First-principles data

compound  symmetry  case  functional  remark  E − E(diamond structure) [meV/atom]
C  R-3m  input structure: variant 2 in space group R-3m  optB88-vdW  -  36.80
R8 Si  -  -  revPBE  doubtful: it includes the strain energy of another functional's geometry  173.0